- bare W(110) versus amorphous SiO2 with 4.1 OH per nm², initial uptake of HfCl4 after the inhibitor benzotriazole (100 Pa; a full layer wherever it stays), precursor at 10 Pa: transition-state theory on optB88-vdW//r2SCAN+rVV10 (no better than guessing on published processes) (remark: r2SCAN+rVV10 missed its lab check on sticking probabilities; first steps on ideal surfaces, not a film's selectivity; one patch of a glass that a learned potential made; the slab has a lower form; this approach missed its lab check on selectivity; uptake on SiO2 may be too low; uptake on W(110) may be too high) base-10 logarithm of the uptake rate on W(110) relative to SiO2 at 150 °C 0.0